First-principles data

Crystal & Space group & Case & Functional & Surface energy [J/m²] \\
\hline
(10-12)-oriented Re3La2O9 surface & P-3c1 & - & r2SCAN meta-GGA & 1.2 \\
TiTa2Co9 & P4/mmm & (112) surface & r2SCAN meta-GGA & 2.7 \\
(001)-oriented scheelite-type zirconium(IV) silicate surface & - & - & r2SCAN meta-GGA & 1.1 \\
(120)-oriented ZnBa2Sb2 surface & Ibam & - & r2SCAN meta-GGA & 0.5 \\
(20-21)-oriented Ni4Co3B3 surface & P6_3mc & - & r2SCAN meta-GGA & 2.6 \\
(321)-oriented Al12Mn surface & Im-3 & - & r2SCAN meta-GGA & 1.3 \\
(101)-oriented defect chalcopyrite zinc selenogallate surface & - & - & r2SCAN+rVV10 & 0.6 \\
(100)-oriented Cr4SrN4 surface & I4/m & - & r2SCAN meta-GGA & 1.4 \\